According to r2SCAN+rVV10, F10SrTe2 (No. 15) has a mean on site force constant (Sr) of 78 N/m, a mean on site force constant (Te) of 493 N/m and a mean on site force constant (F) of 126 N/m.